Calculated properties

Within PBE0-D3(BJ)/SMD//B3LYP-D4 with no outer waters and a literature proton hydration energy, the ionization equilibrium [Co(SO4)(H2O)5]⁺ ⇌ H⁺ + [Co(SO4)(OH)(H2O)4] in aqueous media (ligand, in any protonation state: sulfate) (remark: the same calculation in ωB97M-V/SMD missed its lab check; the method's mean absolute error on like measurements is 4.1 log units) is found to have an acid ionization constant (pK_a) at 25 °C of 0.0.